ωB97X-D3(BJ) run on product complex of the gas-phase ligand exchange TiH2CpCl + SiH4 → TiH3Cp + SiH3Cl, singlet finished: Si-Cl distance (bond that the reaction forms) = 2.09 Å, Si-Cl Mayer bond order (bond that the reaction forms) = 1.10
LAK on r²SCAN geometries run on amorphous Ga-Zn-O with Ga:Zn = 5:1, O atom (bonded to 3 Ga; to 4 Ga without the defect; 2.64 Å from the defect) at an O vacancy holding two H (charge +2; as one H on metal and a hydroxyl; the missing O was bonded to 3 Ga; nearest metals Ga at 1.6 Å, Ga at 2.6 Å, Ga at 3.0 Å, Ga at 3.3 Å and Ga at 3.3 Å) (remark: such values missed their lab check; a learned potential made the glass) finished: quadrupole coupling C_Q of ¹⁷O = 3.59 MHz
r²SCAN+rVV10 run on a CuInP2S6-type monolayer of CuYP2Se6, uniform polarization reversal at fixed lattice, starting with the dipole pointing up, s is the path length over all atoms (remark: not checked against measurements) finished: energy relative to the start at s = 0.23 Å = 8.6 meV per 10-atom cell, energy relative to the start at s = 0.48 Å = 27.3 meV per 10-atom cell, energy relative to the start at s = 0.69 Å = 36.4 meV per 10-atom cell, energy relative to the start at s = 1.04 Å = 17.3 meV per 10-atom cell, energy relative to the start at s = 1.5 Å = -3.4 meV per 10-atom cell, energy relative to the start at s = 1.8 Å = -3.6 meV per 10-atom cell
LAK with a full core hole on r²SCAN geometries run on amorphous In-Ga-Zn oxide (In:Ga:Zn = 1:3:2), hydroxyl's O at interstitial H (charge +1) (remark: such values missed their lab check; a learned potential made the glass; some sites include a lasting rearrangement of the glass) finished: scatter (1σ) of the shift of the centroid of the O K-edge absorption (over 35 sites) = 0.26 eV, shift of the centroid of the O K-edge absorption (relative to the same atom without the defect, mean over the 3 sites where it's bonded to 2 Ga) = 0.81 eV, shift of the centroid of the O K-edge absorption (relative to the same atom without the defect, mean over the 5 sites where it's bonded to 1 Ga and 1 Zn) = 0.86 eV, shift of the centroid of the O K-edge absorption (relative to the same atom without the defect, mean over the 3 sites where it's bonded to 1 Ga and 2 Zn) = 1.11 eV, shift of the centroid of the O K-edge absorption (relative to the same atom without the defect, mean over the 6 sites where it's bonded to 1 In and 1 Ga) = 0.99 eV, shift of the centroid of the O K-edge absorption (relative to the same atom without the defect, mean over the 4 sites where it's bonded to 1 In, 1 Ga and 1 Zn) = 0.75 eV